Calculated properties

According to rev-vdW-DF2, HNEtMe adsorbed on bare W(110) (coverage 0.88 per nm², intact) has a shortest bond from adsorbate N to surface W of 2.33 angstrom.